DFT results

orthorhombic In₂BiTe in Cmcm, (001)-oriented surface, 15.3 Å thick film; DFT-LDA; workfunction 4.61 eV
orthorhombic Rh₃In in Pmmn, (100)-oriented surface, 9.0 Å thick film; rMS-RPBEl; workfunction 4.59 eV
PtGe2, (110) film, about 11 Å thick, with Pd for the outermost Pt; r2SCAN meta-GGA (remark: doubtful); workfunction 4.66 eV
Ca2MgIn6, (10-10) film, about 11 Å thick (on the ordered crystal's own axes), with Al for the outermost In; DFT (PBEsol); workfunction 3.50 eV
NiAuSn6 in R-3, (10-10) surface, 5.5 Å film; r2SCAN+rVV10; workfunction 4.39 eV
WCo2Ni in I-4m2, (100) surface, 7.1 Å film; r2SCAN meta-GGA; workfunction 4.80 eV
monoclinic Ag₄CuAl₃ in P2/m, (110)-oriented surface, 4.9 Å thick film; DFT (PBEsol); workfunction 4.51 eV
Ti4MoC4 in I4/m, (001) surface, 6.5 Å film; HSEsol+SOC; workfunction 4.17 eV
La2RuSi in R3m, (11-20) surface, 4.2 Å film; optB88-vdW; workfunction 3.45 eV
tetragonal PtNi₂CuAl₂ in P4mm, (110)-oriented surface, 8.2 Å thick film; r2SCAN-L; workfunction 4.86 eV
tetragonal YbFe₄Ge₂ in P4₂/mnm, (100)-oriented surface, 3.5 Å thick film; rMS-RPBEl; workfunction 4.18 eV
Ag3CuAl2, (110) film, about 9 Å thick (on the ordered crystal's own axes), with Pt for the outermost Ag; HSE06 hybrid DFT (remark: doubtful); workfunction 4.55 eV